## ZrSi2 in Cmcm, off-center O on Si's site, the 4c Si site whose nearest neighbor is Si at 2.39 Å
r2SCAN meta-GGA results
remark: not checked against measurements
formation energy relative to that of O's most stable site (extreme Si-rich limit, where a native defect costs no energy): 1.20 eV

## AlCu$_3$ in Pmmn, no. 59, oxygen interstitial defect complexed with a vacant copper site, vacancy at the Cu 2b Wyckoff site, a axis shorter than b axis
DFT (PBEsol) results
remark: not checked against measurements; a lower pair with a displaced host atom isn't counted
formation energy relative to that of O's most stable site (extreme Cu-rich limit, where a native defect costs no energy): 0.14 eV
formation energy relative to that of O's most stable site (extreme Al-rich limit, where a native defect costs no energy): 0.00 eV
formation energy relative to that of O's most stable site (chemical potentials midway between their two extremes): 0.04 eV

## niobium trialuminide in I4/mmm, no. 139, oxygen interstitial defect complexed with a vacant aluminum site, V_Al at Wyckoff 4d, D0₂₂ (Al3Ti-type)
DFT (PBEsol) results
remark: not checked against measurements
formation energy relative to that of O's most stable site (extreme Al-rich limit, where a native defect costs no energy): 3.74 eV
formation energy relative to that of O's most stable site (extreme Nb-rich limit, where a native defect costs no energy): 0.88 eV
formation energy relative to that of O's most stable site (chemical potentials midway between their two extremes): 1.69 eV

## Al3Ni in Pnma, interstitial O next to a vacancy of Ni
r2SCAN meta-GGA results
remark: not checked against measurements; a lower pair with a displaced host atom isn't counted
formation energy relative to that of O's most stable site (extreme Al-rich limit, where a native defect costs no energy): 0.00 eV
formation energy relative to that of O's most stable site (extreme Ni-rich limit, where a native defect costs no energy): 1.03 eV
formation energy relative to that of O's most stable site (chemical potentials midway between their two extremes): 0.05 eV